First-principles data

| formula | space group | case | method | remark | result |
|---|---|---|---|---|---|
| KRbSe | P4/nmm | - | DFT (LDA) | - | calculated lowest direct band-gap energy E_dir 1.578 eV |
| B3PAsSb | Imm2 | - | DFT-PBEsol | - | direction-averaged hole mass mh (harmonic mean) 0.239 mₑ; GH 116.0 GPa; modulus of elasticity (Hill average) 270.5 GPa; ν (Hill average) 0.166; Vickers hardness predicted by an empirical model 17.52 GPa |
| ordered ZnGeP0.5As1.5 | C2 | - | MACE-MPA-0+D3(BJ) (machine-learned potential) | - | mean atomic volume 21.8 Å³ per atom |
| FeTaF6 | Fm-3m | -2% uniaxial strain along [001] | r²SCAN+rVV10 | - | near-Fermi-level density of states (DOS, window half-width ≈ 0.2 eV) 0.389 states/eV per atom; near-EF spin polarization -100 %; largest local spin magnetic moment μ_spin 3.394 Bohr magnetons; E_strained − E_unstrained -15.27 meV per atom; stress along the uniaxial loading direction (positive for tension) -3.363 GPa |
| HgMg3TeSe3 | Amm2 | - | DFT-HSE06 | - | calculated Eg 1.61 eV |
| PbZrP2O8 | P-3m1 | - | DFT (LDA) | - | GH 39.20 GPa; modulus of elasticity (Hill average) 102.7 GPa; elastic tensor component C11 174.8 GPa; elastic tensor component C12 97.01 GPa; elastic tensor component C13 47.54 GPa |
| Cd5OSe4 | I-4m2 | - | SevenNet-l3i5 (machine-learned potential) | without LO-TO splitting | highest-frequency Γ mode without LO–TO splitting 293 cm-1 |
| In4Se3S | Cm | - | r²SCAN+D4 | - | mean atomic volume 29.0 Å³ per atom |
| Cu2TiSi | P4/mmm | - | DFT-PBEsol | - | elastic-constant Debye temperature TD 476.5 K |
| InHf5N4 | Pm | - | rVV10 | - | mean atomic volume 14.6 Å³ per atom |
| ordered Mg0.5Cd0.25Zn0.25Te | P-4m2 | +2% biaxial strain in the (110) plane | WC | - | E_strained − E_unstrained 3.107 meV per atom; average in-plane stress (σxx + σyy)/2 (tensile > 0) 0.745 GPa |
| B11 TiAu | P4/nmm | +0.8% uniaxial strain along [001] | HISS | - | calculated Eg 0.00 eV |
| ordered CsK1.5Na0.5H2Cl | C2 | - | DFT-PBEsol | doubtful | direction-averaged hole mass mh (harmonic mean) 2.099 mₑ |
| MgTi3N2 | P63/mmc | - | PET-MAD-S 1.6 (machine-learned potential) | - | bulk modulus 143 GPa |
| ordered InP0.2Sb0.8 | I-4 | - | B3PW91 | - | calculated lowest direct band-gap energy E_dir 0.618 eV |
| ZrAuF6 | P-1 | - | DFT-PBEsol | - | near-Fermi-level density of states (DOS, window half-width ≈ 0.2 eV) 0.549 states/eV per atom |